DFT results

| Compound | Case | Functional | Remark | Result |
|---|---|---|---|---|
| amorphous In-Ga-Zn-O (In:Ga:Zn = 2:1:3) | Ga atom (bonded to 4 O at 1.82 to 1.87 Å), no defects, quench #3 | LAK on r²SCAN geometries | such values missed their lab check; a learned potential made the glass | C_Q(⁷¹Ga) -13.9 MHz |
| amorphous In-Ga oxide (In:Ga = 1:2) | Ga atom (bonded to 5 O; 3.56 Å from the defect) at interstitial H (charge +1; as a hydroxyl; nearest metals Ga at 2.3 Å, Ga at 2.4 Å, In at 2.8 Å, Ga at 3.0 Å and Ga at 3.0 Å) | LAK on r²SCAN geometries | such values missed their lab check; a learned potential made the glass; the sign means little, as η is near 1 | C_Q(⁷¹Ga) 9.5 MHz |
| amorphous In-Ga-Zn-O (In:Ga:Zn = 1:1:2) | Ga atom (bonded to 4 O; 3.91 Å from the defect) at an O vacancy with one H 2.1 Å away (charge -1; as H on metal; the missing O was bonded to 1 Ga and 3 Zn; the metals nearest to the vacant site are Ga at 1.5 Å, Zn at 1.7 Å, Zn at 1.8 Å, Zn at 2.0 Å and Zn at 3.3 Å) | HSE06 on r²SCAN geometries | such values missed their lab check; a learned potential made the glass; it may ionize in a larger cell; metals trap two of the electrons, and in HSE06 such forms are almost never as stable as charge +1 | C_Q(⁷¹Ga) 15.4 MHz |
| amorphous indium-gallium oxide (1:5 In:Ga) | Ga atom (bonded to 4 O; 3.29 Å from the defect) at an O vacancy holding one H (charge -1; as H on metal; the missing O was bonded to 1 In and 2 Ga; nearest metals Ga at 1.4 Å, Ga at 1.6 Å, In at 2.4 Å, Ga at 2.8 Å and Ga at 3.4 Å) | LAK on r²SCAN geometries | such values missed their lab check; a learned potential made the glass; metals trap two of the electrons, and in HSE06 such forms are almost never as stable as charge +1 | C_Q(⁷¹Ga) -24.2 MHz |
| amorphous Ga-Zn oxide (Ga:Zn = 1:1) | Ga atom (bonded to 4 O; 3.22 Å from the defect) at an O vacancy holding one H (charge +1; as H on metal; the missing O was bonded to 1 Ga and 2 Zn; nearest metals Zn at 1.6 Å, Zn at 1.9 Å, Ga at 2.8 Å, Ga at 3.2 Å and Ga at 3.4 Å) | r2SCAN | such values missed their lab check; a learned potential made the glass; includes a lasting rearrangement of the glass | C_Q(⁷¹Ga) 15.6 MHz; electric field gradient asymmetry parameter 0.72 |
| amorphous In-Ga oxide (In:Ga = 1:1) | Ga atom (neighbours O at 1.85, 1.86, 1.86, 2.04 and 2.15 Å; nearest metal Ga at 2.94 Å; 2.53 Å from the defect) at interstitial H (charge +1; as a hydroxyl; nearest metals Ga at 2.5 Å, In at 2.6 Å, In at 2.9 Å, Ga at 3.1 Å and Ga at 3.2 Å) | LAK on r²SCAN geometries | such values missed their lab check; a learned potential made the glass | C_Q(⁷¹Ga) 23.8 MHz; electric field gradient asymmetry parameter 0.73 |
| amorphous In-Ga-Zn-O (In:Ga:Zn = 1:2:1) | Ga atom (bonded to 4 O at 1.81 to 1.88 Å), no defects, quench #8 | r²SCAN with semicore states | such values missed their lab check; a learned potential made the glass | C_Q(⁷¹Ga) 25.2 MHz |
| amorphous In-Ga-Zn oxide (In:Ga:Zn = 1:4:1) | Ga atom (bonded to 4 O; 3.65 Å from the defect) at an O vacancy (charge 0; the missing O was bonded to 1 In, 1 Ga and 2 Zn; nearest metals Zn at 1.7 Å, In at 1.7 Å, Zn at 1.8 Å, Ga at 2.4 Å and Ga at 3.6 Å) | HSE06 on r²SCAN geometries | such values missed their lab check; a learned potential made the glass | C_Q(⁷¹Ga) 25.1 MHz |
| amorphous gallium-zinc oxide (1:2 Ga:Zn) | Ga atom (bonded to 5 O at 1.83 to 2.24 Å), no defects, quench #4 | LAK on r²SCAN geometries | such values missed their lab check; a learned potential made the glass | C_Q(⁷¹Ga) 22.3 MHz |
| amorphous In-Ga-Zn-O (In:Ga:Zn = 3:2:1) | Ga atom (bonded to 4 O; 3.57 Å from the defect) at an O vacancy holding two H (charge +2; as one H on metal and a hydroxyl; the missing O was bonded to 2 In and 2 Ga; nearest metals Ga at 1.7 Å, In at 2.3 Å, In at 2.4 Å, Ga at 2.6 Å and In at 3.5 Å) | r2SCAN | such values missed their lab check; a learned potential made the glass | C_Q(⁷¹Ga) 17.4 MHz; electric field gradient asymmetry parameter 0.18 |
| amorphous In-Ga-Zn oxide (In:Ga:Zn = 5:1:6) | Ga atom (bonded to 5 O; to 4 O without the defect; 3.87 Å from the defect) at interstitial H (charge -1; as H on metal; nearest metals Zn at 1.6 Å, In at 2.0 Å, Zn at 2.4 Å, Zn at 2.6 Å and Zn at 3.2 Å) | r2SCAN | such values missed their lab check; a learned potential made the glass; usually not the lowest form at this charge; includes a lasting rearrangement of the glass | C_Q(⁷¹Ga) -15.7 MHz; electric field gradient asymmetry parameter 0.15 |
| amorphous In-Ga-Zn oxide (In:Ga:Zn = 1:3:6) | Ga atom (bonded to 5 O at 1.87 to 2.01 Å), defect-free, quenched sample 7 | r²SCAN with semicore states | such values missed their lab check; a learned potential made the glass | C_Q(⁷¹Ga) -8.7 MHz |
| amorphous indium-gallium oxide (2:1 In:Ga) | Ga atom (bonded to 5 O; 3.38 Å from the defect) at interstitial H (charge -1; as a hydroxyl; nearest metals In at 2.1 Å, In at 2.4 Å, In at 2.4 Å, In at 2.7 Å and In at 2.8 Å) | r2SCAN | such values missed their lab check; a learned potential made the glass; the structure isn't a minimum in HSE06; it may ionize in a larger cell; metals trap two of the electrons, and in HSE06 such forms are almost never as stable as charge +1 | C_Q(⁷¹Ga) -17.8 MHz; electric field gradient asymmetry parameter 0.59 |
| amorphous gallium-zinc oxide (2:1 Ga:Zn) | Ga atom (bonded to 4 O at 1.83 to 1.87 Å) (the higher in coupling of 2 such), no defects, quench #3 | LAK on r²SCAN geometries | such values missed their lab check; a learned potential made the glass | C_Q(⁷¹Ga) -10.4 MHz |
| a-Ga2O3 | Ga atom (bonded to 5 O; 3.75 Å from the defect) at interstitial H (charge -1; as a hydroxyl; nearest metals Ga at 2.4 Å, Ga at 2.6 Å, Ga at 2.8 Å, Ga at 2.8 Å and Ga at 2.9 Å) | HSE06 on r²SCAN geometries | such values missed their lab check; a learned potential made the glass; metals trap two of the electrons | C_Q(⁷¹Ga) 17.5 MHz |
| amorphous In-Ga-Zn-O (In:Ga:Zn = 2:3:1) | Ga atom (bonded to 4 O at 1.77 to 1.87 Å), no defects, quench #7 | LAK on r²SCAN geometries | such values missed their lab check; a learned potential made the glass | C_Q(⁷¹Ga) 20.7 MHz |